Computed values

| Crystal | Symmetry | Method | Direction-averaged hole mass m_h (harmonic mean) [mₑ] |
|---|---|---|---|
| TiSiO4 | Cmmm, orthorhombic | PBEsol+U | 1.685 |